DFT results

According to r2SCAN+rVV10, trigonal ordered W0.5Mo0.5AsBr (P3m1) ((0001) biaxial strain, ε = -1%) has a directional harmonic mean hole mass ⟨1/m_h*⟩⁻¹ of 1.907 m_e, a ΔE vs. the undeformed cell of 2.746 meV/atom and a mean biaxial stress (tension positive) of -2.089 GPa.
At the LAK level, rhombohedral CdSnBr6 (R-3) (remark: doubtful: it includes the strain energy of another functional's geometry) shows a formation energy of -1.00 eV/atom.
At the r2SCAN level, Pb5Se4Te (Immm) shows a formation energy of -0.64 eV/atom.
At the r2SCAN level, monoclinic InAl2NSb2 (Cm) (fixed InGa2NSb2 cell) shows an average nearest-neighbor distance ⟨d_NN⟩ of 2.248 Å and a d_avg (Al site to first-shell neighbours) of 2.058 Å.
According to PBEsol, cubic Na9NTe3 (Pm-3m) has a Hill shear modulus of 14.45 GPa, a Hill Young's modulus E_H of 36.25 GPa, a C11 of 40.66 GPa, a C12 of 16.59 GPa and a C44 of 16.33 GPa.
At the PBEsol level, rhombohedral NaFeF6 (R-3) shows a lowest q = 0 optical phonon frequency ν_opt (minus sign if imaginary) of -48.10 cm⁻¹.
At the MVS level, trigonal IrNi3Cu2 (P-3m1) shows a magnetization M of 0.57 μB per atom.
At the PBEsol level, tetragonal RbTl2TaSe4 (I-42m) shows a directional harmonic mean hole mass ⟨1/m_h*⟩⁻¹ of 0.536 m_e, a Hill shear modulus of 5.69 GPa, a Hill Young's modulus E_H of 15.61 GPa, a C11 of 54.04 GPa and a C12 of 9.10 GPa.